First-principles data

ZrF4 + HI → ZrF3I + HF (gas-phase protonolysis)
functional: transition-state theory with Eckart tunneling on PBE0-D3(BJ)//ωB97X-D3(BJ)
remark: the same calculation in ωB97M-V missed its lab check on rates
log₁₀ of the rate coefficient in cm³ molecule⁻¹ s⁻¹ at 100 °C in the high-pressure limit: -16.5
log₁₀ of the rate coefficient in cm³ molecule⁻¹ s⁻¹ at 200 °C in the high-pressure limit: -15.6
log₁₀ of the rate coefficient in cm³ molecule⁻¹ s⁻¹ at 300 °C in the high-pressure limit: -15.1
log₁₀ of the rate coefficient in cm³ molecule⁻¹ s⁻¹ at 400 °C in the high-pressure limit: -14.7

gas-phase ligand exchange Ru(C2H5)Cp(CO)2 + AlCl3 → Ru(C2H5)Cl(CO)2 + AlCpCl2
functional: transition-state theory with Eckart tunneling on ωB97M-V//ωB97X-D3(BJ)
remark: not checked against measurements; in ωB97M-V at 300 °C it's limited by the products' separation, so only an upper bound
log₁₀ of the rate coefficient in cm³ molecule⁻¹ s⁻¹ at 100 °C in the high-pressure limit: -29.8
log₁₀ of the rate coefficient in cm³ molecule⁻¹ s⁻¹ at 200 °C in the high-pressure limit: -25.1
log₁₀ of the rate coefficient in cm³ molecule⁻¹ s⁻¹ at 300 °C in the high-pressure limit: -22.0
log₁₀ of the rate coefficient in cm³ molecule⁻¹ s⁻¹ at 400 °C in the high-pressure limit: -19.9

the gas-phase abstraction MoCl4 + H → MoCl3 + HCl
functional: transition-state theory with Eckart tunneling on PW6B95-D3(BJ)//ωB97X-D3(BJ)
remark: not checked against measurements; overstated, as the saddle lies below the reactants
log₁₀ of the rate coefficient in cm³ molecule⁻¹ s⁻¹ at 100 °C in the high-pressure limit: -9.7
log₁₀ of the rate coefficient in cm³ molecule⁻¹ s⁻¹ at 200 °C in the high-pressure limit: -9.9
log₁₀ of the rate coefficient in cm³ molecule⁻¹ s⁻¹ at 300 °C in the high-pressure limit: -10.0
log₁₀ of the rate coefficient in cm³ molecule⁻¹ s⁻¹ at 400 °C in the high-pressure limit: -10.0

gas-phase reaction MoCl5 + Si(NH2)(OSiH3)3 → Mo(NHSi(OSiH3)3)Cl4 + HCl, second reactant: a molecular model of an amino group on oxide; surface modeled: silicon oxynitride
functional: transition-state theory with Eckart tunneling on PW6B95-D3(BJ)//ωB97X-D3(BJ)
remark: not checked against measurements
log₁₀ of the rate coefficient in cm³ molecule⁻¹ s⁻¹ at 100 °C in the high-pressure limit: -17.8
log₁₀ of the rate coefficient in cm³ molecule⁻¹ s⁻¹ at 200 °C in the high-pressure limit: -17.6
log₁₀ of the rate coefficient in cm³ molecule⁻¹ s⁻¹ at 300 °C in the high-pressure limit: -17.5
log₁₀ of the rate coefficient in cm³ molecule⁻¹ s⁻¹ at 400 °C in the high-pressure limit: -17.4

silylation channel of the gas-phase CuCl + SiH2Cl2 reaction leading to Cu(SiHCl2) + HCl
functional: transition-state theory with Eckart tunneling on PW6B95-D3(BJ)//ωB97X-D3(BJ)
remark: not checked against measurements
log₁₀ of the rate coefficient in cm³ molecule⁻¹ s⁻¹ at 100 °C in the high-pressure limit: -24.4
log₁₀ of the rate coefficient in cm³ molecule⁻¹ s⁻¹ at 200 °C in the high-pressure limit: -21.9
log₁₀ of the rate coefficient in cm³ molecule⁻¹ s⁻¹ at 300 °C in the high-pressure limit: -20.3
log₁₀ of the rate coefficient in cm³ molecule⁻¹ s⁻¹ at 400 °C in the high-pressure limit: -19.2

the gas-phase reaction Mo(cyclo[CH2CHCHCHCHCHCH])(CO)2 + HOSiH2OSiH2OH → MoH(cyclo[CH2CHCHCHCHCHCH])(OSiH2OSiH2OH)(CO)2, second reactant: a molecular model of a pair of neighbouring silanols; surface modeled: silica
functional: transition-state theory with Eckart tunneling on ωB97M-V//ωB97X-D3(BJ)
remark: not checked against measurements; a proton relay through the neighboring OH wasn't searched, and can be far lower; overstated, as the saddle lies below the reactants
log₁₀ of the rate coefficient in cm³ molecule⁻¹ s⁻¹ at 100 °C in the high-pressure limit: -15.9
log₁₀ of the rate coefficient in cm³ molecule⁻¹ s⁻¹ at 200 °C in the high-pressure limit: -16.1
log₁₀ of the rate coefficient in cm³ molecule⁻¹ s⁻¹ at 300 °C in the high-pressure limit: -16.2
log₁₀ of the rate coefficient in cm³ molecule⁻¹ s⁻¹ at 400 °C in the high-pressure limit: -16.2

gas-phase reaction Al(CH3)3 + cyclo[OSiH2OSiH2OSiH2] → Al(OSiH2OSiH2OSiH2CH3)(CH3)2, second reactant: a molecular model of a siloxane ring of three Si; surface modeled: silica
functional: transition-state theory with Eckart tunneling on ωB97M-V//ωB97X-D3(BJ)
remark: not checked against measurements
log₁₀ of the rate coefficient in cm³ molecule⁻¹ s⁻¹ at 100 °C in the high-pressure limit: -19.0
log₁₀ of the rate coefficient in cm³ molecule⁻¹ s⁻¹ at 200 °C in the high-pressure limit: -18.1
log₁₀ of the rate coefficient in cm³ molecule⁻¹ s⁻¹ at 300 °C in the high-pressure limit: -17.4
log₁₀ of the rate coefficient in cm³ molecule⁻¹ s⁻¹ at 400 °C in the high-pressure limit: -17.0

homogeneous gas reaction ZrF4 + CH3 → ZrF3 + CH3F (abstraction route)
functional: transition-state theory with Eckart tunneling on ωB97M-V//ωB97X-D3(BJ)
remark: not checked against measurements
log₁₀ of the rate coefficient in cm³ molecule⁻¹ s⁻¹ at 100 °C in the high-pressure limit: -40.0
log₁₀ of the rate coefficient in cm³ molecule⁻¹ s⁻¹ at 200 °C in the high-pressure limit: -34.1
log₁₀ of the rate coefficient in cm³ molecule⁻¹ s⁻¹ at 300 °C in the high-pressure limit: -30.3
log₁₀ of the rate coefficient in cm³ molecule⁻¹ s⁻¹ at 400 °C in the high-pressure limit: -27.5

the gas-phase ligand exchange TiCpCl3 + Si2H6 → TiHCpCl2 + SiH3SiH2Cl
functional: transition-state theory with Eckart tunneling on PBE0-D3(BJ)//ωB97X-D3(BJ)
remark: not checked against measurements
log₁₀ of the rate coefficient in cm³ molecule⁻¹ s⁻¹ at 100 °C in the high-pressure limit: -29.4
log₁₀ of the rate coefficient in cm³ molecule⁻¹ s⁻¹ at 200 °C in the high-pressure limit: -26.5
log₁₀ of the rate coefficient in cm³ molecule⁻¹ s⁻¹ at 300 °C in the high-pressure limit: -24.6
log₁₀ of the rate coefficient in cm³ molecule⁻¹ s⁻¹ at 400 °C in the high-pressure limit: -23.3

the gas-phase silylation TiBr4 + SiHCl3 → Ti(SiCl3)Br3 + HBr
functional: transition-state theory with Eckart tunneling on PW6B95-D3(BJ)//ωB97X-D3(BJ)
remark: not checked against measurements
log₁₀ of the rate coefficient in cm³ molecule⁻¹ s⁻¹ at 100 °C in the high-pressure limit: -40.6
log₁₀ of the rate coefficient in cm³ molecule⁻¹ s⁻¹ at 200 °C in the high-pressure limit: -35.0
log₁₀ of the rate coefficient in cm³ molecule⁻¹ s⁻¹ at 300 °C in the high-pressure limit: -31.2
log₁₀ of the rate coefficient in cm³ molecule⁻¹ s⁻¹ at 400 °C in the high-pressure limit: -28.6

the gas-phase protolysis WO2Cl2 + HI → WO2ClI + HCl
functional: transition-state theory with Eckart tunneling on ωB97M-V//ωB97X-D3(BJ)
remark: this method missed its lab check on rates
log₁₀ of the rate coefficient in cm³ molecule⁻¹ s⁻¹ at 100 °C in the high-pressure limit: -23.1
log₁₀ of the rate coefficient in cm³ molecule⁻¹ s⁻¹ at 200 °C in the high-pressure limit: -21.0
log₁₀ of the rate coefficient in cm³ molecule⁻¹ s⁻¹ at 300 °C in the high-pressure limit: -19.7
log₁₀ of the rate coefficient in cm³ molecule⁻¹ s⁻¹ at 400 °C in the high-pressure limit: -18.7

oxidative addition reaction Ru(CH2CHCHCH2)(CO)2 + HCl → RuH(CH2CHCHCH2)Cl(CO)2 in the gas phase
functional: transition-state theory with Eckart tunneling on ωB97M-V//ωB97X-D3(BJ)
remark: this method missed its lab check on rates; part of the path wasn't followed, so the barrier may be higher; overstated, as the saddle lies below the reactants; may be far slower at low pressure
log₁₀ of the rate coefficient in cm³ molecule⁻¹ s⁻¹ at 100 °C in the high-pressure limit: -10.8
log₁₀ of the rate coefficient in cm³ molecule⁻¹ s⁻¹ at 200 °C in the high-pressure limit: -11.4
log₁₀ of the rate coefficient in cm³ molecule⁻¹ s⁻¹ at 300 °C in the high-pressure limit: -11.7
log₁₀ of the rate coefficient in cm³ molecule⁻¹ s⁻¹ at 400 °C in the high-pressure limit: -11.9